Simulation summary

band alignment (HSE06, as a correction to r2SCAN+rVV10) gives the (010) surface of AsP3S6 (P-1) a HSE06 driving force for photocatalytic H₂ evolution at pH 7 of 0.42 eV, an E(O₂/H₂O) − E_V (HSE06, pH 7) of 1.07 eV and a lower of the HER and OER driving forces at pH 7 for the most stable facet (HSE06) of 0.42 eV. band alignment (HSE06, as a correction to r2SCAN+rVV10) gives the (001) facet of Cu2CdGeTeSe3 (Cm) (remark: from the mean of two faces 0.3 eV apart) a HSE06 driving force for photocatalytic H₂ evolution at pH 7 of -0.31 eV, an E(O₂/H₂O) − E_V (HSE06, pH 7) of -0.13 eV and a lower of the HER and OER driving forces at pH 7 for the most stable facet (HSE06) of -0.31 eV. band alignment (HSE06, as a correction to r2SCAN+rVV10) gives the (001) facet of SiAsSe (Pnna) (against: water) a HSE06 driving force for photocatalytic H₂ evolution at pH 7 of 0.68 eV, an E(O₂/H₂O) − E_V (HSE06, pH 7) of 0.70 eV and a lower of the HER and OER driving forces at pH 7 for the most stable facet (HSE06) of 0.68 eV. band alignment (HSE06, as a correction to r2SCAN+rVV10) gives the (001) facet of W2Mo7Se4S62 (C2) (against: water) a HSE06 driving force for photocatalytic H₂ evolution at pH 7 of 0.50 eV, an E(O₂/H₂O) − E_V (HSE06, pH 7) of 0.64 eV and a lower of the HER and OER driving forces at pH 7 for the most stable facet (HSE06) of 0.50 eV.